| Compound | System | Theory | Remark | Result |
|---|---|---|---|---|
| clean (111) facet of Cu | reaction 2 CH3SO3* → C2H6SO3* + SO3* at a full inhibitor layer of methanesulfonic acid (bound by MeSO3H → CH3SO3* + ½ H2; 5.4 per nm²), supercell area of 1.48 nm² | rev-vdW-DF2//r2SCAN+rVV10 | r2SCAN+rVV10 missed its lab check on layers' densities and losses | energy barrier to reaction 1.80 eV |
| amorphous InZnO_x (In/Zn = 1/2) | O atom (neighbours Zn at 1.89 Å (which has 2 O), Zn at 2.00 Å (4 O), Zn at 2.00 Å (4 O), Zn at 2.02 Å (4 O); 3.13 Å from the defect) at an O vacancy (charge +1; the missing O was bonded to 1 In and 3 Zn; nearest metals Zn at 1.9 Å, Zn at 2.5 Å, In at 2.5 Å, Zn at 2.7 Å and Zn at 3.0 Å) | r2SCAN | a learned potential made the glass; this form is never the stable one in HSE06 | s contribution to the local spin moment in the PAW sphere 0.004 electrons; p-orbital spin population in the atom's PAW sphere 0.049 electrons |